Computed values

ωB97X-D3(BJ) gives gaseous WCl5(py) (name: pentachloro(pyridine)tungsten) a shortest W-Cl distance (center to ligand) of 2.258 Å, a longest W-Cl distance (center to ligand) of 2.324 Å, a W-N distance of 2.273 Å, a smallest Cl-W-Cl angle of 90 degrees, a largest Cl-W-Cl angle of 178 degrees and a smallest Cl-W-N angle of 81 degrees.

ωB97X-D3(BJ) predicts that gaseous WCl5(NEt2)⁺ (doublet, cation of: pentachloro(diethylamido)tungsten) (remark: the ion is at best metastable) has a shortest W-Cl distance (center to ligand) of 2.206 Å, a longest W-Cl distance (center to ligand) of 2.253 Å, a W-N distance of 2.218 Å, a smallest Cl-W-Cl angle of 89 degrees, a largest Cl-W-Cl angle of 174 degrees and a smallest Cl-W-N angle of 81 degrees.